Calculated properties

When ScHfN2 [R-3m] (anion: N) is calculated with DFT (r2SCAN), the ΔE_hydrolysis (to NH3) is -1.69 eV per H₂O.